Calculated properties

Calculations on the (101) surface of Ta₂AuAl (space group I4/mmm) (terminated by Au over Ta) with DFT (r2SCAN) yield a work function of 4.61 eV.
With DFT (r2SCAN), we obtain for the (010) surface of Ca4IrGa3 (space group Pmm2) (ending in Ca2Ga2 over Ca2IrGa) a work function of 3.15 eV.
Calculations on the (101̄1) surface of Ti₆GaN (space group R3̄) (terminated by a half-occupied layer of Ga over Ti) with DFT (r2SCAN) yield a work function of 3.94 eV.
With DFT (r2SCAN), we obtain for the (001) surface of La3Au4Ge4 (space group Immm) (ending in half a plane of La over LaGe2) a work function of 2.20 eV.